Relaxed structures from a DFT study of the ligand transfer F* + B(CH3)3 → CH3* + BF(CH3)2, which hands CH3 to a top Al atom (originally bonded to 5 F) on amorphous AlF3

They can include metastable forms and reference structures, such as a clean host or a free molecule. Learned potentials proposed many of the starting structures, and made any amorphous part.

A slab (Al26BC3F78H9), relaxed in r2SCAN+rVV10 with the first 46 atoms held:
117
Lattice="11.8 0 0 0 11.8 0 0 0 27.5" pbc="T T F"
F 4.232 4.825 6
F 7.532 1.779 6.13
F 10.342 5.325 6.443
F 2.016 9.974 6.829
F 7.903 9.888 6.899
Al 4.697 4.267 7.444
F 6.122 3.341 7.53
Al 11.364 5.458 7.707
F 3.71 11.646 7.723
Al 7.35 1.844 7.753
F 1.009 4.67 7.779
F 11.747 7.155 7.963
F 8.115 0.281 8.149
F 3.412 3.431 8.271
Al 2.283 10.611 8.316
F 5.844 1.202 8.478
F 8.47 3.032 8.482
Al 7.776 10.323 8.475
F 5.192 5.487 8.572
F 8.336 5.902 8.649
F 10.634 9.55 8.709
F 6.002 10.549 8.81
F 1.229 0.101 8.916
F 10.462 4.67 9.047
F 7.917 8.578 9.028
F 1.334 9.37 9.172
Al 4.735 11.797 9.189
F 10.519 0.716 9.45
Al 11.653 8.364 9.37
F 3.644 1.397 9.634
Al 8.75 4.389 9.651
F 3.485 10.546 9.693
F 10.215 7.314 9.765
F 1.349 2.265 10.023
F 6.98 4.283 10.031
F 1.316 7.132 9.981
Al 8.42 7.184 9.966
Al 3.026 3.008 10.056
Al 0.193 0.911 10.196
F 8.186 10.702 10.195
F 4.612 3.821 10.345
F 2.213 4.594 10.252
F 6.625 6.798 10.317
F 7.722 1.379 10.414
Al 5.566 5.362 10.387
F 4.015 6.357 10.532
F 5.321 0.178 10.879
F 8.839 5.691 10.893
F 9.294 3.354 11.011
Al 2.308 6.22 11.12
F 11.459 8.99 11.112
F 0.518 11.391 11.334
Al 8.423 0.207 11.391
F 8.626 8.21 11.444
F 11.196 1.863 11.515
F 3.237 2.47 11.796
F 0.753 5.855 11.904
F 9.886 11.084 11.889
F 5.309 9.756 12.056
F 5.818 5.046 12.158
F 2.484 7.556 12.308
F 3.095 5.128 12.429
Al 11.396 10.172 12.442
F 7.105 11.571 12.494
F 3.435 11.679 12.547
F 8.931 1.439 12.61
Al 10.045 2.81 12.578
F 11.129 4.183 12.571
F 5.276 7.345 12.643
Al 5.283 11.473 12.602
F 10.222 6.65 12.773
F 7.618 6.546 12.891
F 1.349 1.748 13.048
F 1.11 9.479 13.077
Al 8.871 7.833 13.181
Al 3.152 1.526 13.323
F 4.976 1.292 13.426
Al 11.634 5.689 13.397
F 10.156 9.116 13.369
F 7.422 8.918 13.536
Al 6.07 6.059 13.648
Al 5.524 8.846 13.624
F 8.973 3.86 13.688
F 11.602 11.409 13.799
F 10.917 2.113 14.01
F 0.524 7.185 14.011
Al 2.062 8.201 14.027
F 3.765 8.868 13.969
Al 2.992 4.912 14.123
F 1.243 4.709 14.18
F 5.516 10.585 14.195
F 3.225 3.146 14.252
F 4.719 5.142 14.412
Al 0.518 1.061 14.493
F 2.392 0.711 14.731
F 7.121 5.125 14.738
F 2.81 6.566 14.672
F 10.686 5.26 14.827
F 8.912 6.97 14.811
F 5.895 7.496 14.817
Al 8.903 5.131 15.007
F 1.742 8.877 15.511
F 0.286 1.244 16.103
F 8.873 4.554 16.544
H 10.587 7.337 16.827
H 8.002 7.927 17.118
H 7.088 6.486 17.617
H 11.327 6.042 17.804
C 10.589 6.847 17.803
C 7.874 7.189 17.912
B 9.179 6.42 18.349
H 10.972 7.604 18.503
H 7.465 7.711 18.786
H 9.823 4.57 19.428
C 9.081 5.367 19.506
H 8.092 4.92 19.619
H 9.295 5.89 20.449

A slab (Al26BC3F78H9), relaxed in r2SCAN+rVV10 with the first 46 atoms held:
117
Lattice="11.8 0 0 0 11.8 0 0 0 27.5" pbc="T T F"
F 4.232 4.825 6
F 7.532 1.779 6.13
F 10.342 5.325 6.443
F 2.016 9.974 6.829
F 7.903 9.888 6.899
Al 4.697 4.267 7.444
F 6.122 3.341 7.53
Al 11.364 5.458 7.707
F 3.71 11.646 7.723
Al 7.35 1.844 7.753
F 1.009 4.67 7.779
F 11.747 7.155 7.963
F 8.115 0.281 8.149
F 3.412 3.431 8.271
Al 2.283 10.611 8.316
F 5.844 1.202 8.478
F 8.47 3.032 8.482
Al 7.776 10.323 8.475
F 5.192 5.487 8.572
F 8.336 5.902 8.649
F 10.634 9.55 8.709
F 6.002 10.549 8.81
F 1.229 0.101 8.916
F 10.462 4.67 9.047
F 7.917 8.578 9.028
F 1.334 9.37 9.172
Al 4.735 11.797 9.189
F 10.519 0.716 9.45
Al 11.653 8.364 9.37
F 3.644 1.397 9.634
Al 8.75 4.389 9.651
F 3.485 10.546 9.693
F 10.215 7.314 9.765
F 1.349 2.265 10.023
F 6.98 4.283 10.031
F 1.316 7.132 9.981
Al 8.42 7.184 9.966
Al 3.026 3.008 10.056
Al 0.193 0.911 10.196
F 8.186 10.702 10.195
F 4.612 3.821 10.345
F 2.213 4.594 10.252
F 6.625 6.798 10.317
F 7.722 1.379 10.414
Al 5.566 5.362 10.387
F 4.015 6.357 10.532
F 5.333 0.184 10.872
F 8.838 5.692 10.895
F 9.286 3.355 11.013
Al 2.308 6.214 11.139
F 11.455 8.995 11.116
F 0.515 11.396 11.339
Al 8.426 0.209 11.387
F 8.624 8.214 11.444
F 11.192 1.871 11.51
F 3.24 2.455 11.772
F 0.733 5.871 11.897
F 9.887 11.089 11.89
F 5.326 9.762 12.04
F 5.817 5.048 12.155
F 2.469 7.592 12.278
Al 11.391 10.179 12.442
F 3.058 5.151 12.496
F 7.115 11.571 12.494
F 3.446 11.671 12.531
F 8.933 1.441 12.612
Al 10.043 2.814 12.575
F 11.111 4.197 12.572
F 5.272 7.355 12.632
Al 5.294 11.476 12.59
F 10.206 6.658 12.782
F 7.612 6.557 12.893
F 1.35 1.723 13.018
F 1.108 9.504 13.079
Al 8.864 7.844 13.182
Al 3.16 1.519 13.294
F 4.988 1.289 13.407
Al 11.628 5.704 13.393
F 10.151 9.125 13.373
F 7.42 8.929 13.536
Al 6.057 6.066 13.635
Al 5.52 8.856 13.606
F 8.969 3.855 13.7
F 11.592 11.415 13.813
F 3.763 8.905 13.94
F 10.923 2.118 14.003
F 0.515 7.206 14.003
Al 2.064 8.219 13.999
F 3.228 3.125 14.169
F 1.209 4.728 14.182
Al 2.969 4.907 14.235
F 5.523 10.591 14.186
F 4.721 5.152 14.41
Al 0.531 1.07 14.472
F 2.822 6.626 14.615
F 2.402 0.704 14.709
F 7.112 5.126 14.72
F 10.671 5.284 14.832
F 8.893 6.987 14.826
F 5.886 7.509 14.809
Al 8.891 5.141 15
F 1.756 8.882 15.498
H 5.6 2.884 15.787
F 0.345 1.326 16.083
H 2.273 3.889 16.157
H 4.268 2.066 16.607
F 8.839 4.606 16.55
C 5.011 2.859 16.714
C 2.892 4.579 16.749
H 2.549 5.614 16.679
B 4.441 4.295 16.947
H 5.06 6.437 17.203
H 6.4 5.269 17.404
H 5.729 2.579 17.489
C 5.329 5.433 17.537
H 2.542 4.271 17.749
H 5.157 5.425 18.623

A slab (Al26BC3F78H9), relaxed in r2SCAN+rVV10 with the first 46 atoms held:
117
Lattice="11.8 0 0 0 11.8 0 0 0 27.5" pbc="T T F"
F 4.232 4.825 6
F 7.532 1.779 6.13
F 10.342 5.325 6.443
F 2.016 9.974 6.829
F 7.903 9.888 6.899
Al 4.697 4.267 7.444
F 6.122 3.341 7.53
Al 11.364 5.458 7.707
F 3.71 11.646 7.723
Al 7.35 1.844 7.753
F 1.009 4.67 7.779
F 11.747 7.155 7.963
F 8.115 0.281 8.149
F 3.412 3.431 8.271
Al 2.283 10.611 8.316
F 5.844 1.202 8.478
F 8.47 3.032 8.482
Al 7.776 10.323 8.475
F 5.192 5.487 8.572
F 8.336 5.902 8.649
F 10.634 9.55 8.709
F 6.002 10.549 8.81
F 1.229 0.101 8.916
F 10.462 4.67 9.047
F 7.917 8.578 9.028
F 1.334 9.37 9.172
Al 4.735 11.797 9.189
F 10.519 0.716 9.45
Al 11.653 8.364 9.37
F 3.644 1.397 9.634
Al 8.75 4.389 9.651
F 3.485 10.546 9.693
F 10.215 7.314 9.765
F 1.349 2.265 10.023
F 6.98 4.283 10.031
F 1.316 7.132 9.981
Al 8.42 7.184 9.966
Al 3.026 3.008 10.056
Al 0.193 0.911 10.196
F 8.186 10.702 10.195
F 4.612 3.821 10.345
F 2.213 4.594 10.252
F 6.625 6.798 10.317
F 7.722 1.379 10.414
Al 5.566 5.362 10.387
F 4.015 6.357 10.532
F 5.331 0.181 10.873
F 8.837 5.692 10.895
F 9.285 3.354 11.011
Al 2.309 6.214 11.134
F 11.453 8.993 11.114
F 0.515 11.396 11.337
Al 8.426 0.209 11.388
F 8.621 8.21 11.447
F 11.192 1.87 11.511
F 3.242 2.458 11.775
F 0.737 5.868 11.893
F 9.886 11.089 11.889
F 5.327 9.758 12.043
F 5.815 5.047 12.16
F 2.474 7.59 12.275
Al 11.389 10.177 12.44
F 3.066 5.149 12.487
F 7.114 11.569 12.494
F 3.444 11.671 12.533
F 8.933 1.441 12.612
Al 10.042 2.815 12.574
F 11.111 4.197 12.566
F 5.275 7.348 12.64
Al 5.293 11.472 12.592
F 10.207 6.656 12.779
F 7.613 6.548 12.904
F 1.352 1.732 13.02
F 1.111 9.506 13.067
Al 8.865 7.839 13.185
Al 3.163 1.521 13.296
F 4.989 1.285 13.41
Al 11.631 5.703 13.388
F 10.153 9.123 13.371
F 7.422 8.924 13.54
Al 6.056 6.058 13.649
Al 5.523 8.851 13.612
F 8.969 3.859 13.699
F 11.593 11.414 13.807
F 3.764 8.902 13.939
F 10.924 2.12 14.003
F 0.515 7.21 13.99
Al 2.065 8.222 13.991
F 3.244 3.127 14.183
F 1.212 4.722 14.172
Al 2.97 4.907 14.218
F 5.524 10.587 14.188
F 4.716 5.154 14.431
Al 0.53 1.068 14.467
F 2.813 6.625 14.616
F 2.4 0.709 14.711
F 7.117 5.131 14.745
F 10.68 5.279 14.826
F 8.904 6.986 14.83
F 5.886 7.508 14.817
Al 8.897 5.14 15.005
F 1.748 8.898 15.482
F 0.336 1.312 16.08
H 2.209 3.415 16.247
H 2.921 5.122 16.294
F 8.888 4.594 16.553
H 0.939 6.878 16.637
C 2.401 4.311 16.841
B 1.057 4.797 17.533
C 0.616 6.289 17.497
H 11.187 3.468 17.593
H 3.134 3.986 17.588
H 11.344 6.426 17.657
C 0.205 3.73 18.28
H 1.107 6.763 18.362
H 0.711 2.796 18.525
H 11.508 4.133 19.166

A slab (Al26CF77H3), relaxed in r2SCAN+rVV10 with the first 46 atoms held:
107
Lattice="11.8 0 0 0 11.8 0 0 0 27.5" pbc="T T F"
F 4.232 4.825 6
F 7.532 1.779 6.13
F 10.342 5.325 6.443
F 2.016 9.974 6.829
F 7.903 9.888 6.899
Al 4.697 4.267 7.444
F 6.122 3.341 7.53
Al 11.364 5.458 7.707
F 3.71 11.646 7.723
Al 7.35 1.844 7.753
F 1.009 4.67 7.779
F 11.747 7.155 7.963
F 8.115 0.281 8.149
F 3.412 3.431 8.271
Al 2.283 10.611 8.316
F 5.844 1.202 8.478
F 8.47 3.032 8.482
Al 7.776 10.323 8.475
F 5.192 5.487 8.572
F 8.336 5.902 8.649
F 10.634 9.55 8.709
F 6.002 10.549 8.81
F 1.229 0.101 8.916
F 10.462 4.67 9.047
F 7.917 8.578 9.028
F 1.334 9.37 9.172
Al 4.735 11.797 9.189
F 10.519 0.716 9.45
Al 11.653 8.364 9.37
F 3.644 1.397 9.634
Al 8.75 4.389 9.651
F 3.485 10.546 9.693
F 10.215 7.314 9.765
F 1.349 2.265 10.023
F 6.98 4.283 10.031
F 1.316 7.132 9.981
Al 8.42 7.184 9.966
Al 3.026 3.008 10.056
Al 0.193 0.911 10.196
F 8.186 10.702 10.195
F 4.612 3.821 10.345
F 2.213 4.594 10.252
F 6.625 6.798 10.317
F 7.722 1.379 10.414
Al 5.566 5.362 10.387
F 4.015 6.357 10.532
F 5.32 0.177 10.88
F 8.839 5.69 10.892
F 9.293 3.353 11.009
Al 2.308 6.22 11.117
F 11.463 8.988 11.113
F 0.517 11.39 11.335
Al 8.425 0.207 11.389
F 8.628 8.206 11.448
F 11.196 1.863 11.516
F 3.24 2.468 11.796
F 0.757 5.855 11.904
F 9.886 11.081 11.89
F 5.312 9.753 12.055
F 5.817 5.042 12.156
F 2.487 7.557 12.305
F 3.099 5.128 12.424
Al 11.394 10.168 12.443
F 7.106 11.57 12.494
F 3.436 11.675 12.55
F 8.935 1.436 12.611
Al 10.042 2.815 12.581
F 11.135 4.18 12.567
F 5.275 7.339 12.645
Al 5.285 11.469 12.601
F 10.228 6.653 12.768
F 7.616 6.547 12.888
F 1.351 1.742 13.045
F 1.112 9.481 13.081
Al 8.874 7.819 13.191
Al 3.154 1.523 13.321
F 4.977 1.288 13.429
Al 11.631 5.69 13.392
F 10.159 9.113 13.371
F 7.422 8.916 13.539
Al 6.078 6.051 13.645
Al 5.529 8.84 13.62
F 8.984 3.85 13.694
F 11.602 11.406 13.803
F 10.921 2.111 14.011
F 0.531 7.185 14.008
Al 2.066 8.199 14.022
F 3.769 8.866 13.968
Al 2.994 4.91 14.116
F 1.249 4.705 14.178
F 5.519 10.581 14.194
F 3.228 3.142 14.251
F 4.718 5.139 14.412
Al 0.519 1.06 14.487
F 2.391 0.713 14.735
F 7.116 5.111 14.728
F 2.813 6.564 14.67
F 10.704 5.271 14.829
F 8.912 6.968 14.821
F 5.897 7.492 14.819
Al 8.909 5.089 15.089
F 1.753 8.87 15.512
F 0.282 1.244 16.1
C 8.919 4.429 16.894
H 9.61 3.587 16.994
H 7.94 4.097 17.244
H 9.269 5.196 17.59
